| crystal | theory | Ru-N distance (new bond in the first product) [Å] | Ru-N Mayer bond order (new bond in the first product) | Hirshfeld charge on the Ru in the first product [e] | H-F distance (new bond in the second product) [Å] | H-F Mayer bond order (new bond in the second product) |
|---|---|---|---|---|---|---|
| the gas-phase protolysis RuOF4 + (CH3)3CNH2 → RuO((CH3)3CNH)F3 + HF | ωB97X-D3(BJ) | 1.81 | 1.24 | 0.90 | 0.93 | 0.97 |